Calculated properties

When CaSe₂O₅ (calcium diselenite) (Pbca) is calculated with r2SCAN, the elastic stiffness constant C44 is 39.1 GPa, the elastic stiffness constant C55 is 24.2 GPa and the elastic stiffness constant C66 is 27.8 GPa.
When C₆H₇ClN₂O₂ (P-1) is calculated with r2SCAN+rVV10, the elastic stiffness constant C44 is 6.9 GPa, the elastic stiffness constant C55 is 8.4 GPa, the elastic stiffness constant C66 is 2.6 GPa, the elastic stiffness constant C14 is -7.9 GPa, the elastic stiffness constant C15 is 3.6 GPa and the elastic stiffness constant C16 is -2.1 GPa.
We ran r2SCAN on Al4 Au3 La2 Sn1 (P-4m2) and found that its elastic stiffness constant C11 is 154 GPa, its elastic stiffness constant C12 is 52.6 GPa, its elastic stiffness constant C13 is 77.1 GPa, its elastic stiffness constant C33 is 142 GPa, its elastic stiffness constant C44 is 46.2 GPa and its elastic stiffness constant C66 is 39.1 GPa.
We ran r2SCAN+rVV10 on C₄H₆Cl₄N₂Te (P-1) and found that its elastic stiffness constant C44 is 5.9 GPa, its elastic stiffness constant C55 is 7.8 GPa, its elastic stiffness constant C66 is 7.9 GPa, its elastic stiffness constant C14 is -0.7 GPa, its elastic stiffness constant C15 is 0.8 GPa and its elastic stiffness constant C16 is 0.5 GPa.
When Y4Co3Al16 (P4/mmm) is calculated with r2SCAN, the elastic stiffness constant C11 is 193 GPa, the elastic stiffness constant C12 is 63.1 GPa, the elastic stiffness constant C13 is 40.4 GPa, the elastic stiffness constant C33 is 210 GPa, the elastic stiffness constant C44 is 67.7 GPa and the elastic stiffness constant C66 is 90.6 GPa.
We ran r2SCAN on Mg4 N12 P6 Se1 (I-43m) and found that its elastic stiffness constant C11 is 228 GPa, its elastic stiffness constant C12 is 114 GPa and its elastic stiffness constant C44 is 93.7 GPa.
When Mn1 Ru4 Ti3 (P4/mmm) is calculated with r2SCAN, the elastic stiffness constant C11 is 404 GPa, the elastic stiffness constant C12 is 129 GPa, the elastic stiffness constant C13 is 125 GPa, the elastic stiffness constant C33 is 368 GPa, the elastic stiffness constant C44 is 93.8 GPa and the elastic stiffness constant C66 is 99.9 GPa.
When krausite (KFe(SO₄)₂·H₂O) is calculated with r2SCAN+U, the elastic stiffness constant C44 is 19.3 GPa, the elastic stiffness constant C55 is 18.2 GPa, the elastic stiffness constant C66 is 19.8 GPa, the elastic stiffness constant C15 is 1.7 GPa, the elastic stiffness constant C25 is 8.0 GPa and the elastic stiffness constant C35 is 12.4 GPa.
When C8H8Cl4N4Zn (Cmcm) is calculated with r2SCAN+rVV10, the elastic stiffness constant C44 is 11.2 GPa, the elastic stiffness constant C55 is 8.2 GPa and the elastic stiffness constant C66 is 6.1 GPa.
When Cs3 H1 O8 S2 (C2/m) is calculated with r2SCAN, the elastic stiffness constant C46 is -4.3 GPa.
When Cu1 Te3 Ti1 Tl1 (P2₁/m) is calculated with r2SCAN+rVV10, the elastic stiffness constant C44 is 21.4 GPa, the elastic stiffness constant C55 is 18.5 GPa, the elastic stiffness constant C66 is 23.1 GPa, the elastic stiffness constant C15 is 2.7 GPa, the elastic stiffness constant C25 is -1.3 GPa and the elastic stiffness constant C35 is 14.3 GPa.
When Be2 O5 Sr3 (P2₁/c) is calculated with r2SCAN, the elastic stiffness constant C46 is 28.0 GPa.
When C7H13NO2 (P-1) is calculated with r2SCAN+rVV10, the elastic stiffness constant C44 is 10.7 GPa, the elastic stiffness constant C55 is 8.1 GPa, the elastic stiffness constant C66 is 7.5 GPa, the elastic stiffness constant C14 is -4.0 GPa, the elastic stiffness constant C15 is -4.3 GPa and the elastic stiffness constant C16 is -2.5 GPa.
When K₃Na(SeO₄)₂ (tripotassium sodium diselenate) (C2/c) is calculated with r2SCAN, the elastic stiffness constant C46 is 0.3 GPa.
We ran r2SCAN on Sr4Ag3Ge (Pmm2) and found that its elastic stiffness constant C11 is 44.6 GPa, its elastic stiffness constant C12 is 20.4 GPa, its elastic stiffness constant C13 is 24.7 GPa, its elastic stiffness constant C22 is 60.0 GPa, its elastic stiffness constant C23 is 23.3 GPa and its elastic stiffness constant C33 is 46.8 GPa.
When Cd5Te4Se (P3m1) is calculated with r2SCAN+rVV10, the elastic stiffness constant C11 is 62.4 GPa, the elastic stiffness constant C12 is 37.4 GPa, the elastic stiffness constant C13 is 31.0 GPa, the elastic stiffness constant C33 is 73.4 GPa, the elastic stiffness constant C44 is 11.1 GPa and the elastic stiffness constant C14 is -0.4 GPa.